formula  space group  case  method  calculated band gap [eV]
BaMg2P2  P-3m1  +2.4% biaxial strain in the (10-10) plane, other dimensions held  HSE06@PBE  1.73
Al2Ga3InN6  P3m1, no. 156  (0001) biaxial strain, ε = -0.75%  HSE06@PBE  2.17